Computed values

[binary-encounter-Bethe (BEB) theory on Hartree-Fock orbitals with an ωB97M-V threshold] gaseous TiF(NH2), name: amidofluorotitanium (remark: not checked against measurements; Hartree-Fock's electronic state may differ from DFT's): total electron-impact ionization cross section at 8 eV = 0.0982 Å², total electron-impact ionization cross section at 10 eV = 0.337 Å², total electron-impact ionization cross section at 12 eV = 0.695 Å², total electron-impact ionization cross section at 15 eV = 1.34 Å², total electron-impact ionization cross section at 20 eV = 2.70 Å², total electron-impact ionization cross section at 30 eV = 4.71 Å²
[binary-encounter-Bethe (BEB) theory on Hartree-Fock orbitals with an ωB97M-V threshold] gaseous AsH(NH2), name: amidohydridoarsenic (remark: not checked against measurements): total electron-impact ionization cross section at 8 eV = 0.0654 Å², total electron-impact ionization cross section at 10 eV = 0.395 Å², total electron-impact ionization cross section at 12 eV = 0.877 Å², total electron-impact ionization cross section at 15 eV = 1.87 Å², total electron-impact ionization cross section at 20 eV = 3.42 Å², total electron-impact ionization cross section at 30 eV = 5.49 Å²
[binary-encounter-Bethe (BEB) theory on Hartree-Fock orbitals with an ωB97M-V threshold] gaseous Y(OMe)2, name: dimethoxoyttrium (remark: not checked against measurements; Hartree-Fock's electronic state may differ from DFT's): total electron-impact ionization cross section at 8 eV = 1.41 Å², total electron-impact ionization cross section at 10 eV = 2.22 Å², total electron-impact ionization cross section at 12 eV = 2.88 Å², total electron-impact ionization cross section at 15 eV = 4.25 Å², total electron-impact ionization cross section at 20 eV = 6.68 Å², total electron-impact ionization cross section at 30 eV = 10.1 Å²
[binary-encounter-Bethe (BEB) theory on Hartree-Fock orbitals with an ωB97M-V threshold] gaseous BMe(OEt), name: ethoxo(methyl)boron (remark: not checked against measurements): total electron-impact ionization cross section at 8 eV = 0.134 Å², total electron-impact ionization cross section at 10 eV = 0.444 Å², total electron-impact ionization cross section at 12 eV = 0.706 Å², total electron-impact ionization cross section at 15 eV = 1.36 Å², total electron-impact ionization cross section at 20 eV = 3.73 Å², total electron-impact ionization cross section at 30 eV = 7.47 Å²
[binary-encounter-Bethe (BEB) theory on Hartree-Fock orbitals with an ωB97M-V threshold] gaseous Mo(CO)4(PMe3), name: tetracarbonyl(trimethylphosphine)molybdenum (remark: not checked against measurements; Hartree-Fock's electronic state may differ from DFT's): total electron-impact ionization cross section at 8 eV = 0.304 Å², total electron-impact ionization cross section at 10 eV = 1.52 Å², total electron-impact ionization cross section at 12 eV = 2.78 Å², total electron-impact ionization cross section at 15 eV = 4.71 Å², total electron-impact ionization cross section at 20 eV = 9.57 Å², total electron-impact ionization cross section at 30 eV = 18.2 Å²
[binary-encounter-Bethe (BEB) theory on Hartree-Fock orbitals with an ωB97M-V threshold] gaseous Ni(CO)3(PH3), name: tricarbonyl(phosphine)nickel (remark: not checked against measurements; its ionization threshold is unsure; Hartree-Fock's electronic state may differ from DFT's): total electron-impact ionization cross section at 8 eV = 0.0124 Å², total electron-impact ionization cross section at 10 eV = 0.195 Å², total electron-impact ionization cross section at 12 eV = 0.527 Å², total electron-impact ionization cross section at 15 eV = 1.17 Å², total electron-impact ionization cross section at 20 eV = 3.30 Å², total electron-impact ionization cross section at 30 eV = 7.80 Å²
[binary-encounter-Bethe (BEB) theory on Hartree-Fock orbitals with an ωB97M-V threshold] gaseous FeH, name: iron monohydride (remark: not checked against measurements; Hartree-Fock's electronic state may differ from DFT's): total electron-impact ionization cross section at 8 eV = 0.0850 Å², total electron-impact ionization cross section at 10 eV = 0.527 Å², total electron-impact ionization cross section at 12 eV = 1.00 Å², total electron-impact ionization cross section at 15 eV = 1.76 Å², total electron-impact ionization cross section at 20 eV = 2.71 Å², total electron-impact ionization cross section at 30 eV = 3.76 Å²
[binary-encounter-Bethe (BEB) theory on Hartree-Fock orbitals with an ωB97M-V threshold] gaseous MoCl(PMe3)2, name: chlorobis(trimethylphosphine)molybdenum (remark: not checked against measurements; Hartree-Fock's electronic state may differ from DFT's): total electron-impact ionization cross section at 8 eV = 0.679 Å², total electron-impact ionization cross section at 10 eV = 1.62 Å², total electron-impact ionization cross section at 12 eV = 3.23 Å², total electron-impact ionization cross section at 15 eV = 6.74 Å², total electron-impact ionization cross section at 20 eV = 14.1 Å², total electron-impact ionization cross section at 30 eV = 24.5 Å²
[binary-encounter-Bethe (BEB) theory on Hartree-Fock orbitals with an ωB97M-V threshold] gaseous Al(EtCp)Me2, name: (ethylcyclopentadienyl)dimethylaluminium (remark: not checked against measurements): total electron-impact ionization cross section at 8 eV = 0.0146 Å², total electron-impact ionization cross section at 10 eV = 0.593 Å², total electron-impact ionization cross section at 12 eV = 1.57 Å², total electron-impact ionization cross section at 15 eV = 3.78 Å², total electron-impact ionization cross section at 20 eV = 9.18 Å², total electron-impact ionization cross section at 30 eV = 17.1 Å²
[binary-encounter-Bethe (BEB) theory on Hartree-Fock orbitals with an ωB97M-V threshold] gaseous WF(NH2), name: amidofluorotungsten (remark: not checked against measurements; Hartree-Fock's electronic state may differ from DFT's; a ground state's spin is unsure): total electron-impact ionization cross section at 8 eV = 0.0374 Å², total electron-impact ionization cross section at 10 eV = 0.441 Å², total electron-impact ionization cross section at 12 eV = 1.04 Å², total electron-impact ionization cross section at 15 eV = 2.08 Å², total electron-impact ionization cross section at 20 eV = 3.67 Å², total electron-impact ionization cross section at 30 eV = 6.03 Å²
[binary-encounter-Bethe (BEB) theory on Hartree-Fock orbitals with an ωB97M-V threshold] gaseous CaS, name: calcium monosulfide (remark: not checked against measurements): total electron-impact ionization cross section at 8 eV = 1.54 Å², total electron-impact ionization cross section at 10 eV = 4.27 Å², total electron-impact ionization cross section at 12 eV = 6.45 Å², total electron-impact ionization cross section at 15 eV = 8.78 Å², total electron-impact ionization cross section at 20 eV = 11.0 Å², total electron-impact ionization cross section at 30 eV = 12.8 Å²
[binary-encounter-Bethe (BEB) theory on Hartree-Fock orbitals with an ωB97M-V threshold] gaseous GaMe(nBu), name: butyl(methyl)gallium (remark: not checked against measurements): total electron-impact ionization cross section at 8 eV = 0.284 Å², total electron-impact ionization cross section at 10 eV = 0.716 Å², total electron-impact ionization cross section at 12 eV = 1.29 Å², total electron-impact ionization cross section at 15 eV = 2.75 Å², total electron-impact ionization cross section at 20 eV = 6.50 Å², total electron-impact ionization cross section at 30 eV = 11.8 Å²